Mn2O3 in R-3 was studied in r2SCAN+U, where its spin-induced phonon frequency shift at the Gamma point equals 57 cm-1 and its lowest q = 0 optical vibrational frequency among the two magnetically ordered states equals 165 cm-1.